freestanding (210)-oriented antipolar Pbca ZrO₂ thin film with a thickness of 8 cation layers, orientation given in the axes of a 10.1 × 5.3 × 5.1 Å cell, both faces clean; r2SCAN on r2SCAN+rVV10 geometries (remark: not checked against measurements); γ_surf (mean of both faces): 1.6 J/m^2; relative energy ΔE referenced to monoclinic P21/c bulk: 511.9 meV per cation; E_rel of the parent crystal (reference: bulk monoclinic P21/c): 39.8 meV per cation; size of the vacuum-level shift from one face to the other: 0.00 eV
fluorinated rutile GeO₂(110) with terminal and bridging F coverages of 5.6 and 5.6 nm⁻², surface O atom (bonded to 3 Ge; 3.7 Å below the surface's top heavy atom; one of 6 alike); r2SCAN+rVV10; minimum bond distance r_min(O–Ge): 1.87 Å; longest O–Ge bond length: 1.97 Å
the gas-phase dissociative ionization e⁻ + MoOCl4 → MoOCl3⁺ + Cl + 2 e⁻; r2SCAN-D4//ωB97X-D3(BJ) (remark: not checked against measurements); E_th (thermochemical, 0 K): 10.76 eV
hydrogenated a-Si containing 10 atomic percent hydrogen (represented by H₁₂Si₁₀₈), reaction Si-Si + HF → Si-F + H-Si of one molecule with one Si-Si bond, single site chosen for low TS energy: bond length 2.49 Å, attacked Si bound to 4 Si, leaving Si bound to 4 Si at 82°, 111° and 132° to the reacting bond; transition-state theory on r2SCAN+rVV10 (remark: not checked against measurements; a learned potential made the glass; other bonds change too; some cells of the glass have a lower form; may be several orders of magnitude too high; the highest of 2 saddles; no tunnelling or back reaction); reaction rate per bond at 25 °C in equilibrium with a gas reservoir at 1 bar (log10 of the value in s⁻¹): -2.0
β-silicon nitride, aluminum on the silicon site neighboring carbon on the silicon site, charge 0, C1 symmetry, local vibrational mode: the highest of 3; DFT-r2SCAN; mode kinetic energy fraction on the defect C: 0.64; fraction of the mode's kinetic energy on one N atom 1.36 Å from the defect C atom: 0.23; fraction of the mode's kinetic energy on one N atom 1.39 Å from the defect C atom: 0.04; fraction of the mode's kinetic energy on one N atom 1.41 Å from the defect C atom: 0.02; vibration angle of the defect's C atom with respect to the c-axis: 42 degrees
dissociative electron ionization of gaseous CF₃COOH to a weakly bound CF₃CO₂⁺ complex plus H and 2e⁻, parent molecule: trifluoroacetic acid; PBE0-D3(BJ)//ωB97X-D3(BJ); E_th (thermochemical, 0 K): 12.27 eV
aluminum at the coincidence-lattice interface between Mo(110) and the Si-terminated (111) face of cubic 3C-SiC, on the most open Mo position, 1 solute per 0.84 nm², 6:5 surface-cell ratio, 19.5° in-plane rotation, SiC under 2.3% and 0.2% strain; DFT-r2SCAN (remark: not checked against measurements; an idealized interface, with no sites tried inside the SiC); impurity segregation energy with respect to the substitutional position in bulk Mo (negative = attractive): 0.47 eV
CuAl2 [I4/mcm], Fe on Al's site; RPBE (remark: not checked against measurements); E_f − E_f,min for Fe sites, Cu-rich limit bounded by zero native defect formation energy: 0.43 eV; E_f − E_f,min for Fe sites, Al-rich limit bounded by zero native defect formation energy: 1.56 eV; formation energy above that of the most favorable Fe site, for chemical potentials at the middle of their allowed range: 0.99 eV